Calculated properties

Q: What does DFT-r2SCAN give for Fe3Ir in P4/mmm?
A: The average DOS within approximately ±0.4 eV of the Fermi level is 0.456 states/eV per atom, the spin polarisation of the electronic states near the Fermi level is -29.34 % and the maximum site-projected spin moment is 3.078 μB.

Q: What does PBEsol+U give for a neutral O interstitial in MoRh2Al in P4/mmm (32-atom cell)?
A: The average DOS within approximately ±0.4 eV of the Fermi level is 0.390 states/eV per atom.

Task: estimate the DFT-HSE06 result for LaMo2Si2C in P4/mmm.
Answer: average DOS within approximately ±0.4 eV of the Fermi level 0.344 states/eV per atom

Q: What does DFT-r2SCAN give for an Au-for-Pd substitution (Au(Pd)) (next to 3 Pb and 6 Yb) in intermetallic YbPdPb in P-62m (doped with 5.56% gold) (remark: doubtful: the average over energy may be far from the value at the Fermi level itself, and can even change the other way)?
A: The average DOS within approximately ±0.4 eV of the Fermi level is 4.327 states/eV per atom.

Q: What does DFT-r2SCAN give for La₈SbPTe₆ in C2/m?
A: The average DOS within approximately ±0.4 eV of the Fermi level is 0.565 states/eV per atom and the mixing energy relative to La₄PTe₃ and La₄SbTe₃ in the R-3m structure is 4.988 meV atom⁻¹.

Q: What does DFT-r2SCAN give for a neutral vacancy on the Mn sublattice (V(Mn)) in intermetallic ScMn₄Al₈ in I4/mmm (26-atom host supercell)?
A: The average DOS within approximately ±0.4 eV of the Fermi level is 0.622 states/eV per atom.

Q: What does r²SCAN+SOC give for a Co-for-Pt substitution (Co(Pt)) in intermetallic CaPtGa₆ in P4/mmm (1-in-4 replacement)?
A: The average DOS within approximately ±0.4 eV of the Fermi level is 0.285 states/eV per atom.

Q: What does rev-vdW-DF2 give for lanthanum platinum antimonide (LaPt₃Sb) in I4mm?
A: The average DOS within approximately ±0.4 eV of the Fermi level is 0.519 states/eV per atom.